First-principles data

transition-state theory on HSE06-D3(BJ)//r2SCAN+rVV10 run on amorphous HfO2 with 6.7 OH per nm², tetrakis(tert-butoxo)hafnium adsorbed on a full inhibitor layer of butylphosphonic acid (bound by BuPO3H2 + OH* → PC4H10O3* + H2O; 3.3 per nm²), 1.19 nm² cell, gas at 10 Pa (remark: not checked against measurements; crowded by its periodic images; one patch of a glass that a learned potential made; with estimated vibrations) finished: lg θeq for molecular adsorption at 250 °C, with no reactions considered = -8.2